[PBEsol+D3(BJ)] ordered In0.5Ga0.5 (#39), +2.4% uniaxial strain along [001], other dimensions held: density of states within about 0.2 eV of the Fermi level = 0.229 states/eV per atom
[TPSS] Hf3InN4 (Pm-3m): density of states within about 0.2 eV of the Fermi level = 0.279 states/eV per atom
[AM05] LaTi2SbO6 (Cm), at 4 GPa: density of states within about 0.2 eV of the Fermi level = 0.168 states/eV per atom
[DFT-PBEsol] NiSi (P63/mmc), started as NiAs type: density of states within about 0.2 eV of the Fermi level = 0.444 states/eV per atom, mean Fermi velocity = 7.081 10⁵ m/s
[DFT-PBEsol] Li2MnFeO4 (I-4m2): density of states within about 0.2 eV of the Fermi level = 0.468 states/eV per atom, spin polarisation near the Fermi level = -43.60 %, largest spin moment on one atom = 3.680 μB
[DFT-PBE] Ru (elemental ruthenium) (#225): density of states within about 0.2 eV of the Fermi level = 1.124 states/eV per atom, mean Fermi velocity = 6.607 10⁵ m/s, shear modulus (Hill average) = 186.4 GPa, Young's modulus (Hill average) = 466.3 GPa, elastic constant C11 = 473.5 GPa, elastic constant C12 = 231.6 GPa; vs measured: Ru (P63/mmc): shear modulus 176 GPa, Young's modulus 431.49 GPa (polycrystal, 298 K)
[DFT-PBE] ordered Hf0.5Zr0.5MoN2 (#25): density of states within about 0.2 eV of the Fermi level = 0.585 states/eV per atom
[PW91+SOC] delta-titanium(III) nitride: density of states within about 0.2 eV of the Fermi level = 0.427 states/eV per atom, mean Fermi velocity = 6.961 10⁵ m/s